DFT results

Formula & Method & Result \\
\hline
Σ = 3 (111) boundary in molybdenum with the atom at its crowded site removed & r2SCAN meta-GGA & segregation energy per point defect -3.12 eV; grain boundary energy 1.98 J/m^2; excess free volume 0.307 Å; resistance-area product 0.7794 fΩ m² \\
B for Si in the film (site 2, with 2 Ti, 3 Ge and 2 Si as neighbours) at a contact of amorphous Ti0.50(Si,Ge)0.50 on Si0.5Ge0.5, sample 1 & r2SCAN meta-GGA & volume increase due to the dopant -7.37 Å³; residual energy following removal of the dopant impurity 0.00080 eV; unrecovered volume change after removing the dopant (magnitude) 0.31 Å³ \\
the insertion of SnH(CH3) into H3Sn-I & ωB97M-V (Psi4) & entrance-channel well depth 41.43 kJ mol⁻¹; barrier to insertion -10.73 kJ mol⁻¹; ΔE of reaction -140.68 kJ mol⁻¹ \\
amorphous Ti$_{0.50}$Si$_{0.50}$ contact on Si (sample 5) with S in place of the Si atom at site 3 in the film (adjacent to 7 Ti and 2 Si) & PET-MAD (a learned potential, unrelaxed) & E$_{seg}$ (bulk → site) -1.41 eV \\